ZnCd2Se2Te in P3m1, trigonal was studied in PET-MAD-S 1.6 (machine-learned potential), where its lowest zone-center optical phonon frequency (negative if imaginary) equals 32.26 cm^-1, its lattice thermal conductivity at 300 K, averaged over x, y and z equals 6.665 W m⁻¹ K⁻¹, its in-plane (⊥ c) lattice thermal conductivity at 300 K equals 7.109 W m⁻¹ K⁻¹, its c-axis lattice thermal conductivity at 300 K equals 5.778 W m⁻¹ K⁻¹ and its average κL at 300 K (isotopically pure) equals 6.804 W m⁻¹ K⁻¹. Within vdW-DF-C09, WZr3 in Immm, orthorhombic (lattice parameters set to Ta3W values) is found to have an electronic density of states near the Fermi level (within about 0.2 eV) of 1.219 states/eV per atom and a mean magnitude of the group velocity on the Fermi surface of 4.133 10⁵ m/s. SrGeSeO6 in P312, trigonal was studied in hybrid DFT (HSE06), where its calculated Eg (direct) equals 4.917 eV. Within DFT (LDA), CuAu-type silver indium disulfide is found to have a formation enthalpy of -0.49 eV per atom. Within MACE-MPA-0+D3(BJ) (machine-learned potential), Sr2SnO4 in Cmce (-1% biaxial strain in the (100) plane) is found to have a lowest zone-center optical phonon frequency (negative if imaginary) of -25.00 cm^-1. La3YAs4 in Cmmm (on the lattice of La3YSb4) was studied in DFT (r2SCAN), where its lowest zone-center optical phonon frequency (negative if imaginary) equals 53.22 cm^-1. InGa3PSb3 in P3m1 (+2% uniaxial strain along [0001]) was studied in PET-OMat-S (machine-learned potential), where its strain energy Es equals 2.897 meV per atom and its uniaxial stress σ (positive in tension) equals 1.609 GPa. Within PBEsol+D3, Zn2SrO3 in Immm, orthorhombic is found to have an atomic volume of 12.0 A^3/atom. Within DFT (r2SCAN), Cs4HgP2 in R-3m is found to have a formation enthalpy of -0.48 eV per atom. Pt5Ta in C2/m, monoclinic ((001) biaxial strain, ε = -3%) was studied in MACE-MPA-0 (machine-learned potential), where its strain energy Es equals 32.91 meV per atom and its average in-plane stress (tensile positive) equals -11.17 GPa. Within HISS, Al3Ga4P7 in R3m, rhombohedral is found to have an electron effective mass m* of 0.35 m₀. Within rev-vdW-DF2, Se2S in C2, monoclinic ((010) biaxial strain, ε = +1.2%) is found to have an atomic volume of 25.1 A^3/atom. HfLi2Br6 in P-31m, trigonal was studied in rVV10, where its hole conductivity effective mass (directional harmonic mean) equals 0.828 m₀, its G_VRH equals 9.91 GPa, its VRH Young's modulus equals 25.16 GPa, its c11 equals 43.77 GPa and its c12 equals 13.60 GPa. Ta2Ti2N3 in I4/mmm, tetragonal was studied in DFT (r2SCAN), where its formation enthalpy equals -1.46 eV per atom. MoW2TiS2Se6 in Pmm2, orthorhombic was studied in vdW-DF-cx (remark: doubtful: it includes the strain energy of another functional's geometry), where its ΔE_mix vs. Pmm2 W3MoS2Se6 and Pmm2 Ti3MoS2Se6 equals 24.57 meV per atom. Within hybrid DFT (HSE06), Ga4AlPAs4 in R3m (-2.25% biaxial strain in the (0001) plane, other dimensions held) is found to have a lowest zone-center optical phonon frequency (negative if imaginary) of 47.85 cm^-1. Experimentally, Sr2SiO4 (phase not stated) has a refractive index of 1.758 (at 589 nm, greatest principal value). distrontium silicate in P2_1/m, monoclinic was studied in DFT (r2SCAN), where its lowest zone-center optical phonon frequency (negative if imaginary) equals 16.17 cm^-1, its ε∞ (isotropic average) equals 2.934 and its n∞ (orientational average) equals 1.713. Within DFT (r2SCAN), PbCdSr2S4 in P2/m, monoclinic is found to have a mean bond length between the Cd site and its 6 nearest neighbours of 2.857 Å. AlHg2AgSe2S2 in Cm, monoclinic was studied in HISS (remark: doubtful), where its hole conductivity effective mass (directional harmonic mean) equals 0.483 m₀. Within DFT (PBEsol), V2Mn in I4_1/amd, tetragonal is found to have a calculated band gap Eg of 0.00 eV. Within HISS, Ag3Pt in Pm-3m, cubic (uniaxially strained by +2% along [001]) is found to have a lowest zone-center optical phonon frequency (negative if imaginary) of 108.8 cm^-1. ZnCdMg2Se4 in I-42m, tetragonal was studied in DFT (PBEsol), where its c44 equals 24.43 GPa, its VRH Poisson's ratio equals 0.350, its longitudinal sound speed in the polycrystalline material equals 4.149 km s⁻¹, its transverse elastic wave velocity in the polycrystal equals 1.995 km s⁻¹, its Debye characteristic temperature from elastic data equals 226.6 K and its hole conductivity effective mass (directional harmonic mean) equals 0.333 m₀. Within hybrid DFT (HSE06), PtGeSi in F-43m, cubic is found to have an electronic density of states near the Fermi level (within about 0.2 eV) of 0.317 states/eV per atom and a mean magnitude of the group velocity on the Fermi surface of 10.95 10⁵ m/s. Co3ZnC in Pm-3m was studied in DFT (r2SCAN) (remark: doubtful), where its formation enthalpy equals 0.07 eV per atom. Within DFT (r2SCAN), In2Zn2ScLu3 in I4mm, tetragonal is found to have an atomic volume of 22.0 A^3/atom. Within DFT (r2SCAN), ZnCd3O4 in P-43m, cubic ((110) biaxial strain, ε = -1%) (remark: without LO-TO splitting) is found to have a highest-frequency Γ mode without LO–TO splitting of 512 cm^-1. InGaO2 in R-3m was studied in N12, where its calculated band gap Eg equals 0.00 eV. Within DFT (PBEsol), FeCo5Al3Si3 in Imm2 is found to have a ΔE_mix vs. Fm-3m Co2AlSi and Fm-3m Fe2AlSi of -5.088 meV per atom, a VRH Poisson's ratio of 0.297, a longitudinal sound speed in the polycrystalline material of 7.397 km s⁻¹, a transverse elastic wave velocity in the polycrystal of 3.978 km s⁻¹ and a Debye characteristic temperature from elastic data of 599.8 K. Ga2Al2NSb3 in Cm was studied in DFT (r2SCAN), where its formation enthalpy equals -0.11 eV per atom. Within DFT (r2SCAN), Ni2Ta3 in I4/mmm, tetragonal is found to have a lattice parameter a of 3.153 Å, a c-axis length of 15.15 Å, a calculated density of 14.56 g cm⁻³, a mean nearest-neighbour distance of 2.640 Å and an avg. distance from Ni to its 9 NNs of 2.596 Å. Within DFT (PBEsol), PtZn2O4 in Cmmm, orthorhombic (remark: without LO-TO splitting) is found to have a highest-frequency Γ mode without LO–TO splitting of 580 cm^-1. Within r2SCAN0+SOC, RbCsH2Cl4 in I422, tetragonal is found to have an atomic volume of 28.3 A^3/atom.